{"compound": "VTaN2", "space_group": "P-6", "system": "at 1.5 GPa", "method": "PBE", "volume [A^3/atom]": 10.5}
{"compound": "Al3CrSr2O8", "space_group": "P21", "method": "PBE+U", "lattice parameter a [angstrom]": 5.254, "b-axis lattice constant [angstrom]": 9.009, "c-axis lattice parameter [angstrom]": 8.444, "∠(a, c) of the conventional cell [deg]": 92.10}
{"compound": "SnSi3O8", "space_group": "C2", "system": "+3% (001) biaxial strain, out-of-plane dimension fixed", "method": "PBEsol", "calculated energy band gap [eV]": 3.50}
{"compound": "Ruddlesden-Popper TiSr2O4", "system": "ε_biax = -1.5% in the (100) plane", "method": "rigid-ion Morse (force field)", "strain energy [meV atom⁻¹]": 4.234, "avg. in-plane stress (+ = tension) [GPa]": -3.345}
{"compound": "ScAlN2", "space_group": "R-3m", "method": "LDA", "lattice parameter a [angstrom]": 3.002, "c-axis lattice parameter [angstrom]": 29.35, "mass density [g/cm³]": 4.348, "average nearest-neighbor distance ⟨dNN⟩ [angstrom]": 2.105, "shortest bond length from N to its first coordination sphere [angstrom]": 2.060, "maximum first-shell N–neighbour separation r_max [angstrom]": 2.174}
{"compound": "AlGaYN3", "space_group": "Cm", "method": "HSE06@PBE", "calculated energy band gap [eV]": 3.67}
{"compound": "ZnO", "space_group": "F-43m", "method": "PBEsol", "remark": "doubtful: it includes the strain energy of another functional's geometry", "E − EWZ [meV atom⁻¹]": 7.05}
{"compound": "zinc-blende SiGe", "space_group": "F-43m", "method": "PBEsol", "volume [A^3/atom]": 21.2}
{"compound": "Ni2FeO4", "space_group": "Fd-3m", "method": "PBE", "remark": "doubtful: the cells may be in different spin or electronic states, so their differences needn't come from the stated change", "formation enthalpy [eV atom⁻¹]": -0.80}
{"compound": "ZnHgCdTe3", "space_group": "P3m1", "method": "PBE", "bulk modulus B0 [GPa]": 37}
{"compound": "ZnMgCl4", "space_group": "Cmmm", "method": "GW (G0W0@PBE)", "calculated direct gap Eg,dir [eV]": 5.647}
{"compound": "MgO", "space_group": "P63/mmc", "method": "PBEsol", "mass density [g/cm³]": 1.867, "average nearest-neighbor distance ⟨dNN⟩ [angstrom]": 1.894, "lattice parameter a [angstrom]": 3.280, "shortest interatomic distance involving Mg [angstrom]": 1.894, "experimental value": "MgO (periclase, Fm-3m): density = 3.58 g/cm³ (298 K)"}